Calculated properties

Task: estimate the harmonic transition-state theory on r2SCAN+rVV10//rev-vdW-DF2 result for the reaction HCOOH* → HCO* + OH* on Ru(0001) precovered with 1.3 (Cp) per nm² (1.59 nm² cell) (remark: the same calculation in rev-vdW-DF2 missed its lab check on clean surfaces' barriers; any barrier to entering the layer is left out).
Answer: log₁₀ of the reaction probability per gas-surface collision at 300 °C, without blocking by the layer 0.0

Q: What does harmonic transition-state theory on optB88-vdW//rev-vdW-DF2 give for the reaction IrCp(CO)2* → Ir(CO)2* + (Cp)* on Ir(111) precovered with 5.6 NH per nm² (A = 1.61 nm²) (remark: the same calculation in rev-vdW-DF2 missed its lab check on clean surfaces' barriers; the layer has a lower arrangement that the search missed; the barrier may be too high, as the path starts above the reactants' lowest state; counts from the reactant's rearranged layer; the top may be too high, as its layer is in a higher form than the reactant's; the search may have missed a lower arrangement of the layer; no saddle was found on the path; may be too fast, as any rise to the separated fragments isn't counted)?
A: The log₁₀ of the reaction probability per gas-surface collision at 300 °C, without blocking by the layer is -4.8.

Q: What does harmonic transition-state theory on optB88-vdW//rev-vdW-DF2 give for the reaction CH3CH2I* → CH2CH2I* + H* on Mo(110) precovered with 2.3 acac per nm² (1.75 nm² cell, acac: acetylacetonate) (remark: the same calculation in rev-vdW-DF2 missed its lab check on clean surfaces' barriers; the layer has a lower arrangement that the search missed; the path may rise further; any barrier to entering the layer is left out; only an estimate, as no saddle converged; may be too fast, as any rise to the separated fragments isn't counted; a reactant or product has no intact minimum; further bonds break past the saddle)?
A: The log₁₀ of the reaction probability per gas-surface collision at 300 °C, without blocking by the layer is -0.2.

Q: What does harmonic transition-state theory on optB88-vdW//rev-vdW-DF2 give for the reaction Rh(C2H4)2(Cp)* → Rh(C2H4)2* + (Cp)* on Rh(211) precovered with 7.9 O per nm² (A = 1.78 nm²) (remark: the same calculation in rev-vdW-DF2 missed its lab check on clean surfaces' barriers; the layer rearranges into a higher form than its reference, and a lower one may exist; only an estimate, as no saddle converged; may be too fast, as any rise to the separated fragments isn't counted)?
A: The log₁₀ of the reaction probability per gas-surface collision at 300 °C, without blocking by the layer is 0.0.